BaCa4Si3 (space group P4/mmm, tetragonal) was studied in PBEsol (remark: doubtful: it includes the strain energy of another functional's geometry), where its formation energy per atom equals -0.40 eV per atom.
MoTe4W (space group P-6m2, hexagonal) (biaxially strained by +3% in the (0001) plane) was studied in LDA, where its atomic volume equals 25.2 Å^3/atom.